Simulation summary

With PBEsol, we obtain for Y6MoO12 (space group R-3, No. 148) an εs of 27.4.
Calculations on Au3VTe4 (space group P-43m, No. 215) with PBEsol (remark: doubtful) yield an εs of 15.8.
Calculations on Ba4Sn3GeO12 (space group P1) with r2SCAN yield an εs of 11.5.
With PBEsol, we obtain for ordered Cd0.2Mg0.8S0.8Se0.2 (space group I-4m2, No. 119) (-4.5% (110) biaxial strain) an εs of 7.3.
Calculations on Ca4AsSeSCl (space group I-4m2) with PBEsol (remark: doubtful) yield an εs of 13.2.
Calculations on K2ZrF6 (space group P-31m) with PBEsol yield an εs of 6.1.
Calculations on LaNbS4 (space group P2/c, No. 13) with PBEsol (remark: doubtful) yield an εs of 23.2.
With PBEsol, we obtain for SrCaNI (space group P-3m1, No. 164) (-0.5% (0001) biaxial strain) an εs of 15.4.
Calculations on Rb2PdF2Br2 (space group Pmm2) (on the lattice of Rb2PdF2Cl2) with PBEsol (remark: doubtful) yield an εs of 5.7.
With PBEsol, we obtain for ordered BaAl1.5In0.5Se2Te2 (space group Pm, No. 6) an εs of 11.0.
Calculations on Sb2SO6 (space group C2/c) (-1.5% biaxial strain in the (010) plane) with r2SCAN yield an εs of 12.1.
Calculations on SrSnWO6 (space group P312, No. 149) with r2SCAN yield an εs of 15.3.
With r2SCAN+D3(BJ)-ATM, we obtain for wurtzite MgSe (space group P63mc) (+1% biaxial strain in the (0001) plane) an εs of 6.8.
In the lab, unstrained SiO2 (amorphous, quartz glass) shows a static permittivity of 3.8. Calculations on SiO2 (space group C2) (+0.75% uniaxial strain along [100]) with PBEsol yield an εs of 3.5.
With r2SCAN, we obtain for Be2Mg2Se3Te (space group R3m) (+1% uniaxial strain along [1-100]) an εs of 8.7.
Calculations on K2NaInI4 (space group P2/m) (+1.5% uniaxial strain along [010]) with r2SCAN yield an εs of 9.3.